compound, symmetry, functional, remark, result
orthorhombic Y3Np2Au2In4, "Pbam, orthorhombic", r2SCAN, the magnetic order is undecided, magnetic moment per atom 0.82 μB/atom
wurtz-stannite AgCd2GaSe4, Pmn21, r²SCAN+rVV10, -, cell volume per atom 26.4 A^3/atom
hexagonal CaThAl4, "P6/mmm, hexagonal", r2SCAN, -, magnetic moment per atom 0.00 μB/atom
Li2MnBr4, I41/amd, a study of an altermagnet's splitting in HSE06 (with r²SCAN+U+rVV10's k-mesh correction), from a coarse k-mesh, HSE06 mean altermagnetic band splitting 0.032 eV
rhombohedral RbSb2O3I, "R3m, rhombohedral", r2SCAN, -, calculated minimum direct energy gap 3.80 eV
cubic Cs2PbMnF6, "Fm-3m, cubic", r²SCANh, -, calculated energy band gap 4.40 eV
tetragonal NaMgSi, "P4/nmm, tetragonal", PBE, -, cell volume per atom 23.6 A^3/atom
TlCaZrF7, Cmcm, r2SCAN, -, electronic dielectric permittivity ε_el (r2SCAN meta-GGA) 2.44